crystal  symmetry  system  method  remark  result  expt.
LiVF₆  C2/m, no. 12  -  DD-PBE0+SOC  -  calculated bandgap energy 7.5 eV  -
Cs₃K₃TeS₂Se₃  R3, no. 146  -  GGA-PBEsol  -  incompressibility 15 GPa  -
RbSe₃Br  R3m, no. 160  -  MACE-MPA-0 (machine-learned potential)  -  lowest q = 0 optical phonon frequency ν_opt (minus sign if imaginary) -35.97 1/cm  -
MoAl  Pmma, no. 51  -  GGA-PBEsol  -  lowest q = 0 optical phonon frequency ν_opt (minus sign if imaginary) 46.79 1/cm  -
K₂Cd₂SnTe₄  C2/m, no. 12  -  r2SCAN meta-GGA  -  lowest q = 0 optical phonon frequency ν_opt (minus sign if imaginary) 22.93 1/cm; average ε∞ 7.304; mean long-wavelength refractive index 2.703  -
Mg₂VI₆  P3̄1m, no. 162  -  rVV10  -  cell volume per atom 34 A^3/atom  -
PS  C2/c, no. 15  -  r2SCAN+D3(BJ)  -  lowest q = 0 optical phonon frequency ν_opt (minus sign if imaginary) 18.03 1/cm  -
hexagonal InGaO₃  P6₃/mmc, no. 194  -1.5% uniaxial strain along [11-20]  HSE06 hybrid DFT  -  calculated minimum vertical band gap 3.559 eV  unstrained InGaO3 (β-Ga2O3 type, C2/m): band gap 3.3 eV (approximate)
Fe₅Al₄Si  P4/mmm, no. 123  -  optB86b-vdW  doubtful: it includes the strain energy of another functional's geometry  formation enthalpy -0.4 eV per atom  -
K₂ThBr₆  P3̄1m, no. 162  -2% uniaxial strain along [11-20]  r2SCAN+D3(BJ)  without LO-TO splitting  highest phonon wavenumber at q = 0 (without LO–TO splitting) 178 1/cm  -
BeZn3SeTeS2  Pmm2  -  GGA-PBEsol  doubtful  low-frequency dielectric constant 10  -
Ag2CuSbS4  I-42m  -  r2SCAN+SOC  -  D(E) averaged from about 0.2 eV below to about 0.2 eV above EF 0.058 states/eV per atom  -